{"compound": "L11 NiCu", "space_group": "R-3m", "method": "r²SCAN", "remark": "doubtful", "density of states within about 0.2 eV of the Fermi level [states/eV per atom]": 0.801}
{"compound": "ZrNi", "system": "(001) film, about 8 Å thick", "method": "PBEsol", "density of states within about 0.2 eV of the Fermi level [states/eV per atom]": 0.949}
{"compound": "ScNbPS2", "space_group": "R3m, No. 160", "method": "PBE+D3(BJ)", "density of states within about 0.2 eV of the Fermi level [states/eV per atom]": 0.451}
{"compound": "(001)-oriented Ni3In2Sb2 surface", "space_group": "C2/m, No. 12", "system": "10.3 Å film", "method": "WC", "density of states within about 0.2 eV of the Fermi level [states/eV per atom]": 0.647}